| Compound | Space group | System | Functional | Remark | Result |
|---|---|---|---|---|---|
| GaAs | F$\bar{4}$3m | Sn substituting for Ga at the Ga core of a 90° Shockley partial, Burgers vector 1/6⟨112⟩, line along ⟨110⟩, glide plane (111), core structure: glide set, with the double-period reconstruction, one defect per 16.0 Å of line | dielectric-dependent r2SCAN hybrid on r2SCAN geometries | the same calculation in r2SCAN missed its lab check in Si; includes the potential of a charged line, which depends on the cell | binding energy to the dislocation (positive if they attract, charge +1) 0.82 eV |
| SiC | F-43m | interstitial B at the Si core of the Lomer edge dislocation, Burgers vector 1/2⟨110⟩, line along ⟨110⟩, glide plane (001), core structure: 5/7 ring, one defect per 12.3 Å of line | HSE06 on r2SCAN geometries | the same calculation in r2SCAN missed its lab check in Si; the crystal between the cell's cores is strongly sheared | binding energy to the dislocation (positive if they attract, Fermi level at mid-gap, charge +1 at the core and +3 in the bulk) 3.72 eV; binding energy to the dislocation (positive if they attract, charge +1) 4.46 eV |